At the transition-state theory on optB88-vdW//r²SCAN+rVV10 (no better than guessing on published processes) level, the initial uptake of tricarbonyl(trimethylenemethane)ruthenium after the inhibitor 3-hexyne (100 Pa; a full layer wherever it stays) on bare Ru(0001) compared with β-Si₃N₄(0001) terminated by 6.0 OH and 6.0 NH groups per nm² (precursor partial pressure 10 Pa) (remark: r2SCAN+rVV10 missed its lab check on sticking probabilities; first steps on ideal surfaces, not a film's selectivity; the limits are for a further step that takes 1 s or no time; the slab has a lower form; this approach missed its lab check on selectivity; uptake on Ru(0001) is rough; uptake on hydroxylated Si3N4 may be too low) shows a lower limit of lg of the ratio of uptake rates, Ru(0001) over hydroxylated Si₃N₄, at 250 °C of -7.5, a lower limit of lg of the ratio of uptake rates, Ru(0001) over hydroxylated Si₃N₄, at 350 °C of -6.4, an upper-bound estimate of the decadic logarithm of the uptake-rate ratio of Ru(0001) to hydroxylated Si₃N₄ at 250 °C of -6.3 and an upper-bound estimate of the decadic logarithm of the uptake-rate ratio of Ru(0001) to hydroxylated Si₃N₄ at 350 °C of -4.3.